Calculated properties

r²SCAN predicts that SrSiO3 (P-1) has a phonon cut-off frequency ν_max of 1088 1/cm, a highest zone-centre LO frequency of 1085 1/cm, an average phonon frequency of 436 1/cm, a Debye temperature from the mean phonon frequency of 836 K, a largest frequency gap in the phonon band structure of 105 1/cm and a vibrational zero-point energy of 81.1 meV per atom. r²SCAN gives olivine-type Mg₂SiSe₄ (600 K) a third- to second-order force ratio F_3/F_2 in percent at classical thermal displacements of 25, a percent of heat-carrying phonon scattering due to four-phonon processes of 12 and a coherences' conductivity κ_C as a percentage of total lattice thermal conductivity of 20. HSE06 + spin-orbit coupling predicts that Cu2 Ga1 In1 Se2 Te2 (C2, monoclinic) has a conductivity-to-relaxation-time ratio (undoped, most conductive direction, 600 K) of 0.00079 ×10¹⁸ per Ω m s, a conductivity-to-relaxation-time ratio (undoped, most conductive direction, 900 K) of 0.023 ×10¹⁸ per Ω m s, an undoped electrical conductivity over relaxation time along the second principal axis at 600 K of 0.00063 ×10¹⁸ per Ω m s, an undoped electrical conductivity over relaxation time along the second principal axis at 900 K of 0.019 ×10¹⁸ per Ω m s, an undoped σ/τ along the least conducting axis at 600 K of 0.00062 ×10¹⁸ per Ω m s and an undoped σ/τ along the least conducting axis at 900 K of 0.019 ×10¹⁸ per Ω m s. r2SCAN+rVV10 gives Ca6 S1 Se5 (C2/m, monoclinic) a Ca phonon band center of 181 1/cm, a Se phonon band center of 133 1/cm and a S phonon band center of 203 1/cm. r2SCAN+rVV10 predicts that S6 Ti1 Zr1 (Pm, monoclinic) (600 K) has a median heat-carrier MFP of 16 nm, a median group speed of heat-conducting phonon modes of 2.9 km s⁻¹ and a thermal-conductivity-weighted median phonon lifetime of 4.9 ps. r2SCAN+rVV10 gives Cu1 Ga1 Se1 Te1 (I2₁2₁2₁, orthorhombic) (600 K) a third- to second-order force ratio F_3/F_2 in percent at classical thermal displacements of 30, a percent of heat-carrying phonon scattering due to four-phonon processes of 24 and a coherences' conductivity κ_C as a percentage of total lattice thermal conductivity of 4. r²SCAN gives Ca1 Hf1 O6 W1 (P-31c, trigonal) (300 K) an a-axis lattice thermal conductivity of a single 100 nm grain of 3.9 W/mK, a κ_L along b in a single 100 nm grain of 3.9 W/mK and a lattice thermal conductivity κ_L of an individual 100 nm crystallite along the c axis of 1.8 W/mK. r²SCAN predicts that AgBS2 (R3c) has a 298 K rms displacement ⟨u_c²⟩^(1/2) of silver atoms of 0.239 angstrom, an rms vibrational amplitude of silver in a direction perpendicular to c at 298 K of 0.187 angstrom, a 298 K rms displacement ⟨u_c²⟩^(1/2) of boron atoms of 0.159 angstrom, an rms vibrational amplitude of boron in a direction perpendicular to c at 298 K of 0.127 angstrom, a 298 K rms displacement ⟨u_c²⟩^(1/2) of sulfur atoms of 0.201 angstrom and an rms vibrational amplitude of sulfur in a direction perpendicular to c at 298 K of 0.128 angstrom. r²SCAN gives Ti2Ni-type Hf₂Co (remark: has imaginary modes) a phonon ω_min (imaginary modes negative) of -41 1/cm and a phonon cut-off frequency ν_max of 202 1/cm. r²SCAN predicts that Na5 Np1 O6 (C2/m, monoclinic) (remark: without LO-TO splitting) has a highest-frequency Γ mode without LO–TO splitting of 685 1/cm. r²SCAN predicts that SrAc2H4S2 (I4/mmm) (at 300 K) has a median velocity of phonons carrying heat along the best-conducting direction of 1.7 km s⁻¹ and a median lifetime of heat-carrying phonons along the direction of highest thermal conductivity of 23 ps. r²SCAN predicts that Ag2SbBS4 (Pmn21) has an ion-clamped dielectric constant of 8.96, an ε_ionic of 15.2, a refractive index (RI) of 2.99, a birefringence magnitude of 0.755, a reflectivity below the band gap of 0.249 and an electronic dipole polarizability of 28.4 Å³ per formula unit.